Calculated properties

crystal & space group & case & method & remark & C$_{Q}$(⁴⁷Ti) [MHz] \\
\hline
anatase TiO2 & I41/amd & Ni on Ti's site, charge +1, spin 1/2, about Cs symmetry, nucleus: Ti with 6 O at 1.81 to 2.17 Å, 2.17 Å from the atom with the most spin & PBEsol on HSE06 geometries & not checked against measurements; a lower, rearranged state exists & 28.5 \\